DFT results

Formula & System & Method & Remark & Result \\
\hline
amorphous Si3N4 with 4.3 NH2 and 4.3 NH per nm² & reaction [CHO2]* + MoCl5 → Cl* + [CHO2]MoCl4 at a full inhibitor layer of HCOOH (bound by HCOOH + NH2* → CHO2* + NH3; 4.3 per nm²), 1.16 nm² cell, gas at 10 Pa & transition-state theory on HSE06-D3(BJ)//r2SCAN+rVV10 & not checked against measurements; its edge-sharing tetrahedra may be unusually reactive; one patch of a glass that a learned potential made; the slab has a lower form; with estimated vibrations & base-10 logarithm of the unimolecular rate constant from the adsorbed state in s⁻¹ at 400 °C -4.4 \\
methylated amorphous SiO$_{2}$ with 2.8 Si-CH$_{3}$/nm² and 1.4 OH/nm² (model of SiOCH) & reaction [C4H10O3Si]H* + RuO4 → [C4H10O3Si]RuO3(OH)* at a full inhibitor layer of butyltrihydroxysilane (bound by Si(nBu)(OH)3 → SiC4H11O3* + H*; 2.8 per nm²), less one molecule per cell,, 1.45 nm² slab cell, gas phase at 10 Pa & transition-state theory on rev-vdW-DF2//r2SCAN+rVV10 & not checked against measurements; an unconfirmed saddle; one patch of a glass that a learned potential made; the slab may have a lower form; with estimated vibrations & base-10 logarithm of the unimolecular rate constant from the adsorbed state in s⁻¹ at 250 °C -1.0 \\
amorphous HfO$_{2}$ film surface with an areal OH density of 6.7/nm² & reaction O-H* + HfCp(NMe2)3 → O-Hf(C5H5)(NMe2)2* + HNMe2 (HfCp(NMe2)3 = (cyclopentadienyl)tris(dimethylamido)hafnium) at a full inhibitor layer of methanesulfonic acid (bound by MeSO3H + OH* → CH3SO3* + H2O; 4.2 per nm²), 1.19 nm² slab cell, gas phase at 10 Pa & transition-state theory on ωB97M-V//r2SCAN+rVV10 & not checked against measurements; a higher saddle may lie on the way; an unconfirmed saddle; one patch of a glass that a learned potential made; with estimated vibrations & base-10 logarithm of the unimolecular rate constant from the adsorbed state in s⁻¹ at 250 °C -15.8 \\
clean TiN(100) surface & reaction WCl5 → WCl4* + Cl* at a full inhibitor layer of acetylacetone (enol) (bound by Hacac → C5H7O2* + ½ H2; 3.4 per nm²), 1.78 nm² slab cell, gas phase at 10 Pa & transition-state theory on rev-vdW-DF2//r2SCAN+rVV10 & not checked against measurements; each molecule is taken to wait as the bound ion; the adsorbed precursor is ionized, so this holds only at about one per cell; with estimated vibrations & base-10 logarithm of the unimolecular rate constant from the adsorbed state in s⁻¹ at 400 °C -2.4 \\
clean W(110) surface & reaction [C4H7O]* + Ru(tmm)(CO)3 → [C4H7O]Ru(tmm)(CO)2* + CO (Ru(tmm)(CO)3 = tricarbonyl(trimethylenemethane)ruthenium) at a full inhibitor layer of butanal (bound by butanal → C4H7O* + ½ H2; 4.0 per nm²), less one molecule per cell,, 1.48 nm² slab cell, gas phase at 10 Pa & transition-state theory on rev-vdW-DF2//r2SCAN+rVV10 & not checked against measurements; from a constrained structure, not a true saddle; with estimated vibrations & base-10 logarithm of the unimolecular rate constant from the adsorbed state in s⁻¹ at 250 °C 4.6 \\
clean Co(0001) surface & reaction Ru(tmm)(CO)3 → Ru(tmm)(CO)2* + CO* (Ru(tmm)(CO)3 = tricarbonyl(trimethylenemethane)ruthenium) at a full inhibitor layer of aniline (bound by aniline → C6H6N* + ½ H2; 2.0 per nm²), 1.47 nm² slab cell, gas phase at 10 Pa & transition-state theory on optB88-vdW//r2SCAN+rVV10 & not checked against measurements; from a constrained structure, not a true saddle; the inhibitors move aside, over an unknown barrier; the top may be a constrained point on the way into the layer; with estimated vibrations & base-10 logarithm of the unimolecular rate constant from the adsorbed state in s⁻¹ at 250 °C 5.9 \\
H-passivated Si(100)-2×1 with each dimer atom bonded to one H & reaction MoO2Br2 → MoO2Br* + Br* (opening one of the surface's Si-Si bonds), 1.18 nm² slab cell, gas phase at 10 Pa & transition-state theory on HSE06-D3(BJ)//r2SCAN+rVV10 & r2SCAN+rVV10 missed its lab check on sticking probabilities; a lower path may exist; with estimated vibrations & base-10 logarithm of the unimolecular rate constant from the adsorbed state in s⁻¹ at 250 °C -5.4 \\
hydroxylated m-ZrO$_{2}$($\bar{1}$11), bridging OH coverage 4.5 nm⁻² & reaction O-H* + Hf(NMe2)4 → O-Hf(NMe2)3* + HNMe2 (Hf(NMe2)4 = tetrakis(dimethylamido)hafnium) at a full inhibitor layer of butylphosphonic acid (bound by BuPO3H2 + OH* → PC4H10O3* + H2O; 4.5 per nm²), less one molecule per cell,, 1.33 nm² slab cell, gas phase at 10 Pa & transition-state theory on HSE06-D3(BJ)//r2SCAN+rVV10 & not checked against measurements; a higher saddle may lie on the way; an unconfirmed saddle; the reference layer relaxed to a lower form; with estimated vibrations & base-10 logarithm of the unimolecular rate constant from the adsorbed state in s⁻¹ at 250 °C -9.3 \\
amorphous Al2O3 with 7.2 OH per nm² & reaction O-[C3H9Si]* + AlMe2(OiPr) → O-AlMe(OiPr)* + [C3H9Si]Me (AlMe2(OiPr) = isopropoxodimethylaluminium) at a full inhibitor layer of (dimethylamino)trimethylsilane (bound by SiMe3(NMe2) + H* → SiC3H9* + C2H7N; 2.7 per nm²), less one molecule per cell,, 1.11 nm² cell, gas at 10 Pa & transition-state theory on rev-vdW-DF2//r2SCAN+rVV10 & not checked against measurements; a higher saddle may lie on the way; one patch of a glass that a learned potential made; the slab has a lower form; with estimated vibrations & base-10 logarithm of the unimolecular rate constant from the adsorbed state in s⁻¹ at 250 °C -6.3 \\
clean Cu(111) surface & reaction AlMe3 → C3H8Al* + H* (by C-H scission; AlMe3 = trimethylaluminium) at a full inhibitor layer of acetic acid (bound by AcOH → C2H3O2* + ½ H2; 6.7 per nm²), less one molecule per cell,, 1.48 nm² slab cell, gas phase at 10 Pa & transition-state theory on optB88-vdW//r2SCAN+rVV10 & not checked against measurements; the inhibitors move aside, over an unknown barrier; with estimated vibrations & base-10 logarithm of the unimolecular rate constant from the adsorbed state in s⁻¹ at 250 °C -2.1 \\
amorphous Si$_{2}$N$_{2}$O (1.7 NH$_{2}$/nm², 3.4 OH/nm², 3.4 NH/nm²) & reaction SiCl4 → SiCl3* + Cl*, 1.18 nm² slab cell, gas phase at 10 Pa & transition-state theory on ωB97M-V//r2SCAN+rVV10 & r2SCAN+rVV10 missed its lab check on sticking probabilities; its edge-sharing tetrahedra may be unusually reactive; one patch of a glass that a learned potential made; the slab has a lower form; with estimated vibrations & base-10 logarithm of the unimolecular rate constant from the adsorbed state in s⁻¹ at 250 °C 4.4 \\
amorphous Ta$_{2}$O$_{5}$ film surface with an areal OH density of 4.7/nm² & reaction [C5H7O2]* + MoCl5 → Cl* + [C5H7O2]MoCl4* at a full inhibitor layer of acetylacetone (enol) (bound by Hacac + OH* → C5H7O2* + H2O; 3.1 per nm²), less one molecule per cell,, 1.27 nm² slab cell, gas phase at 10 Pa & transition-state theory on optB88-vdW//r2SCAN+rVV10 & not checked against measurements; one patch of a glass that a learned potential made; the slab has a lower form; with estimated vibrations & base-10 logarithm of the unimolecular rate constant from the adsorbed state in s⁻¹ at 400 °C 2.2 \\
clean Mo(110) surface & reaction Ru(tmm)(CO)3 → Ru(tmm)(CO)2* + CO* (Ru(tmm)(CO)3 = tricarbonyl(trimethylenemethane)ruthenium) at a full inhibitor layer of butylphosphonic acid (bound by BuPO3H2 → PC4H10O3* + ½ H2; 5.9 per nm²), less one molecule per cell,, 1.54 nm² slab cell, gas phase at 10 Pa & transition-state theory on rev-vdW-DF2//r2SCAN+rVV10 & not checked against measurements; a structure isn't fully relaxed; from a constrained structure, not a true saddle; the inhibitors move aside, over an unknown barrier; the reference layer relaxed to a lower form; with estimated vibrations & base-10 logarithm of the unimolecular rate constant from the adsorbed state in s⁻¹ at 250 °C -57.5 \\
clean Ru(0001) surface & reaction [C2H3O2]* + MoO2Cl2 → Cl* + [C2H3O2]MoO2Cl* at a full inhibitor layer of acetic acid (bound by AcOH → C2H3O2* + ½ H2; 7.6 per nm²), 1.57 nm² slab cell, gas phase at 10 Pa & transition-state theory on rev-vdW-DF2//r2SCAN+rVV10 & not checked against measurements; a lower path may exist; an unconfirmed saddle; the adsorbed precursor is ionized, so this holds only at about one per cell; with estimated vibrations & base-10 logarithm of the unimolecular rate constant from the adsorbed state in s⁻¹ at 400 °C -1.3 \\
amorphous WO$_{3}$ with 4.1 × 10¹⁴ OH/cm² (model of W native oxide) & reaction MoCp2H2 → MoH(C5H5)2* + H* (MoCp2H2 = bis(cyclopentadienyl)dihydridomolybdenum), 1.46 nm² slab cell, gas phase at 10 Pa & transition-state theory on optB88-vdW//r2SCAN+rVV10 & r2SCAN+rVV10 missed its lab check on sticking probabilities; a higher saddle may lie on the way; an unconfirmed saddle; one patch of a glass that a learned potential made; with estimated vibrations & base-10 logarithm of the unimolecular rate constant from the adsorbed state in s⁻¹ at 250 °C -0.4 \\
amorphous TiO$_{2}$ film surface with an areal OH density of 4.1/nm² & reaction O-H* + MoCp2H2 → O-MoH2(C5H5)* + CpH (MoCp2H2 = bis(cyclopentadienyl)dihydridomolybdenum), 1.46 nm² slab cell, gas phase at 10 Pa & transition-state theory on HSE06-D3(BJ)//r2SCAN+rVV10 & r2SCAN+rVV10 missed its lab check on sticking probabilities; a lower path may exist; one patch of a glass that a learned potential made; with estimated vibrations & base-10 logarithm of the unimolecular rate constant from the adsorbed state in s⁻¹ at 250 °C -3.5 \\